## MoWSe$_{4}$, 2D slab, in the unit cell of WMoS$_{4}$
PBE results
electron affinity: 3.71 eV

## CdSiSb$_{2}$ (space group R3m)
rev-vdW-DF2 results
density of states within about 0.2 eV of the Fermi level: 0.350 states/eV per atom
mean Fermi velocity: 4.308 10⁵ m/s

## PdPtNi2O4 (space group C2/m, No. 12), -2.4% biaxial strain in the (100) plane
LDA results
longest distance from Pd to its first shell of neighbours: 1.975 Å
strain normal to the (100) plane: 1.468 %

## ZrNiTlF$_{7}$ (space group Cmcm)
PBE+U results
formation energy: -3.18 eV/atom

## GaAl2Sb3 (space group P3m1)
PBE results
shear modulus (Hill average): 28.97 GPa
Young's modulus (Hill average): 72.35 GPa
elastic constant C11: 91.34 GPa
elastic constant C12: 28.92 GPa
elastic constant C13: 23.57 GPa

## ZrSi$_{4}$CGe$_{4}$ (space group Imm2)
vdW-DF-C09 results
density of states within about 0.2 eV of the Fermi level: 0.293 states/eV per atom

## Sn$_{3}$ZrS$_{8}$ (space group R$\bar{3}$m), [0001] axis strained uniaxially by -2%
RPBE results
volume: 25.2 Å³/atom

## Sn$_{2}$ZrHfS$_{8}$ (space group P3m1)
LDA results
mean electron effective mass: 0.55 m_e